rev-vdW-DF2 gives HCHO on the TMM-covered Ru(0001) surface (2.9 TMM nm⁻²) (1.02 nm² cell, tmm: trimethylenemethane) a shortest adsorbate-to-substrate C–Ru bond distance of 2.17 angstrom, a shortest adsorbate-to-substrate H–Ru bond distance of 1.88 angstrom, a shortest adsorbate-to-substrate O–Ru bond distance of 2.07 angstrom, a maximum C-H bond length within the adsorbate of 1.19 angstrom and a C–O bond length in the adsorbate of 1.36 angstrom.